{"formula": "the gas-phase oxygen transfer Ru(C2H5)Cp(CO) + N2O → RuO(C2H5)Cp(CO) + N2", "xc": "PW6B95-D3(BJ)//ωB97X-D3(BJ)", "remark": "the same calculation in ωB97M-V missed its lab check on activation energies", "activation enthalpy at 298 K relative to the separated reactants on the singlet surface [kJ/mol]": 124.4}